Ge₃Si (P-6m2, No. 187), silicon-site indium, 1 in 8; r2SCAN; energy of substitution: 0.76 eV
AlBAs₂ (R3m, No. 160), arsenic-site silicon (next to 1 B), 1 in 14; PBE (remark: doubtful: it includes the strain energy of another functional's geometry); energy of substitution: 1.28 eV
ZrTi3N4 (Cmmm), V substituting for Zr, 1 in 4; PBE; energy of substitution: 1.21 eV
Sn₂Ge₅Si (P3m1, No. 156), tin-site arsenic (next to 3 Ge and 1 Si), 1 in 8; PBE (remark: doubtful: it includes the strain energy of another functional's geometry); energy of substitution: 0.18 eV